Computed values

## amorphous SiO<sub>2</sub> surface with an OH density of 4.1 nm⁻², reaction O-H* + HfCpCl3 → O-HfCl3* + CpH (HfCpCl3 = trichloro(cyclopentadienyl)hafnium) at a full inhibitor layer of (dimethylamino)trimethylsilane (bound by SiMe3(NMe2) + H* → SiC3H9* + C2H7N; 2.8 per nm²), surface cell area 1.45 nm²
r²SCAN+rVV10 results
remark: not checked against measurements; one patch of a glass that a learned potential made; the slab has a lower form
ΔE<sub>rxn</sub> (separated reactants → adsorbed products): 1.59 eV
energy of the separated products relative to the separated reactants: 0.49 eV

## the reaction CH3CO* → CH2CO* + H* on Ru(0001)
r²SCAN+rVV10//rev-vdW-DF2 results
remark: not checked against measurements
surface reaction energy ΔE, each adsorbate in its own cell: -0.32 eV

## bare Mo(110), reaction [C4H7O]* + HfCl4 → Cl* + [C4H7O]HfCl3* at a full inhibitor layer of butanal (bound by butanal → C4H7O* + ½ H2; 5.9 per nm²), less one molecule per cell,, 1.54 nm² cell
r²SCAN+rVV10 results
remark: not checked against measurements; includes a rearrangement of the surface
ΔE<sub>rxn</sub> (separated reactants → adsorbed products): -0.64 eV

## C–Si bond scission of adsorbed SiC to C* and Si* on Rh(111)
RPBE//rev-vdW-DF2 results
remark: not checked against measurements
surface reaction energy ΔE, each adsorbate in its own cell: -0.39 eV